First-principles data

[SevenNet-0 (machine-learned potential)] tetragonal Ni2Cu2Al3In (I4mm, no. 107) (remark: doubtful: it relaxed to a cell whose proportions differ from the given one's by over 8%): maximum phonon frequency at Γ (simulation cell) = 337.5 cm-1, NiCuAl2–NiCuIn2 mixing energy (P4/mmm endmembers as reference) = 5.742 meV/atom
[PBEsol+D3(BJ)] Cu2O (Pn-3m), (111) surface, 10.0 Å film (remark: doubtful: it includes the strain energy of another functional's geometry): surface energy = 1.3 J m-2
[WC] orthorhombic VW2Si6 (Fmmm, no. 69), (001) facet, 13.6 Å film (remark: doubtful: it includes the strain energy of another functional's geometry): surface energy = 2.6 J m-2
[vdW-DF2] TaNbO5 (Pmc21): ΔEf = -3.0 eV per atom
[RPBE] hcp rhodium metal, (10-11) facet, 6.2 Å film: average DOS within approximately ±0.2 eV of the Fermi level = 1.785 states/eV per atom
[PBE+D3(BJ)] monoclinic Sn2GeSe6 (C2/m, no. 12), neutral F_i, 27-atom cell, from the pure elements: formation energy = -2.1 eV
[r²SCAN] monoclinic KFeSe2 (C2/c, no. 15), Ni_Fe, 1 in 8: lattice parameter a = 7.343 Å, cell parameter along the b axis = 11.72 Å, cell parameter along the c axis = 5.669 Å, average distance from the dopant site to its 4 nearest neighbors = 2.320 Å, change in cell volume per atom = -0.662 %
[PET-MAD-S 1.6+D3(BJ) (machine-learned potential)] ZnTe (F-43m), (110) surface, 6.6 Å film: surface energy = 0.5 J m-2; vs experiment: surface energy 0.56 J/m² ((110) face, fracture energy, fracture experiments)
[PBE+D3(BJ)] trigonal Ga6Al2TeSe7 (P3m1, no. 156), Si_Al (site 2 of 2), 16.7% Si (remark: doubtful): total spin moment per cell = 0.490 μ_B, largest on-site spin moment = 0.068 μ_B
[GGA-PBE] monoclinic TiMo5 (P2/m, no. 10), (100) facet, 8.2 Å film: calculated electronic band gap = 0.0 eV
[GGA-PBEsol] trigonal NbGeCSi (P3m1, no. 156), (11-20) facet, 3.7 Å film: surface energy = 1.4 J m-2
[GGA-PBEsol] Cu2Ti3TeP6O24 (R3): volume = 13 A^3/atom
[PW91] YTaMo2W2 (Imm2) (remark: doubtful: it includes the strain energy of another functional's geometry): YTaW4–YTaMo4 mixing energy (F-43m endmembers as reference) = 2.572 meV/atom
[PBE0@PBE] alpha-cristobalite silicon dioxide: calculated electronic band gap = 8.1 eV; vs experiment: SiO2 (phase not stated): band gap 9.0 eV (indirect)
[GGA-PBEsol] vanadium dioxide(R), (100) facet, 4.5 Å film: work function φ = 5.4 eV; vs experiment: VO2 (P21/c): work function 4.81 eV
[PBE+D3(BJ)] trigonal Al4Se3S (P3m1, no. 156), Fe_Al (site 2 of 4), 1 in 16: lattice parameter a = 3.702 Å, cell parameter along the c axis = 15.81 Å, average distance from the dopant site to its 4 nearest neighbors = 2.387 Å, change in cell volume per atom = -1.225 %